First-principles data

crystal & symmetry & case & method & remark & result \\
\hline
tungsten trioxide & P2_1/c & substitutional As impurity at the W site & DD-RSH-CAM & this method missed its lab check & acceptor ionization energy (-1/0) 1.95 eV; acceptor level (-1/0) below E_c 1.94 eV \\
β-silicon nitride & - & substitutional C impurity at the Si site & G0W0 from r2SCAN + r2SCAN relaxation energies & a charge may not be stable; the host's gap may be too narrow; not converged with the cell's size; not checked against measurements & acceptor ionization energy (-1/0) 4.84 eV; double acceptor level (-2/-1) above E_v 4.63 eV \\
C40 molybdenum disilicide & - & interstitial F & r2SCAN with HSE06 band edges & an unsure finite-size correction; a lower state may be missing; this method missed its lab check & transition level (-1/+1) above E_v 0.21 eV; transition level (-1/+1) below E_c 0.32 eV \\
FeSi-type ruthenium monosilicide & - & substitutional B impurity at the Si site & HSE06 + a hydrogenic model with r2SCAN's band mass & an unsure finite-size correction; a level near a band edge may be too shallow; spin-orbit coupling matters here, and is left out; this method missed its lab check & acceptor ionization energy (-1/0) 0.00 eV; acceptor level (-1/0) below E_c 0.75 eV \\
HfO2 & P42/nmc & interstitial F & r2SCAN with HSE06 band edges & a lower state may be missing; a charge may not be stable; the host's gap may be too narrow; the carriers probably lie mostly on the host's atoms & transition level (+1/+3) above E_v 1.40 eV; transition level (+1/+3) below E_c 4.96 eV; transition level (-1/+1) above E_v 1.93 eV; transition level (-1/+1) below E_c 4.43 eV \\
N on As's site in free-standing monolayer arsenene (buckled honeycomb) & - & - & HSE06 hybrid DFT & such values missed their lab check & donor level (0/+1) above E_v -0.34 eV; donor ionization energy (0/+1) 2.62 eV; charge-state transition energy E(+1/0) on the absolute vacuum scale -6.20 eV \\
wurtzite gallium nitride & - & substitutional Ru impurity at the Ga site, net spin 1 μB at charge +2 and 0 μB at charge +1 & HSE06 hybrid DFT & - & double donor level (+1/+2) above E_v 0.47 eV; double donor level (+1/+2) below E_c 2.74 eV \\
zinc telluride & F-43m & interstitial Si & DD-RSH-CAM & a lower state may be missing; spin-orbit coupling matters here, and is left out; the guest may have taken a host atom's site; this method missed its lab check & transition level (-2/0) above E_v 2.01 eV; transition level (-2/0) below E_c 0.79 eV \\
4H-silicon carbide & - & substitutional Fe impurity at the C site, on the 2a site with 4 Si neighbours at a mean 1.89 Å & HSE06 hybrid DFT & less sure for a partly filled d or f shell; a charge may not be stable; the host's gap may be too narrow; this method missed its lab check & transition level (-2/0) above E_v 2.96 eV; transition level (-2/0) below E_c 0.18 eV \\
CuAu-ordered Ga0.5Al0.5As & - & substitutional Fe impurity at the Ga site, an ordered alloy & r2SCAN with HSE06 band edges & less sure for a partly filled d or f shell; this method missed its lab check & acceptor ionization energy (-1/0) 0.92 eV; acceptor level (-1/0) below E_c 0.93 eV \\
Au adsorbed on free-standing monolayer 1T-HfS2 & - & - & dielectric-dependent range-separated hybrid r2SCAN & a shallow level, mostly set by the cell's size; depends on the cell's size; such values missed their lab check & donor level (0/+1) above E_v 2.35 eV; donor ionization energy (0/+1) 0.70 eV; charge-state transition energy E(+1/0) on the absolute vacuum scale -5.14 eV \\
alpha-alumina & R-3c & substitutional S impurity at the O site, net spin 1 μB at charge +3 and 0 μB at charge +2, in a metastable form at charge +3 & DD-r2SCAN & one charge is never the lowest (negative U) & triple donor level (+2/+3) above E_v 1.42 eV; triple donor level (+2/+3) below E_c 8.73 eV \\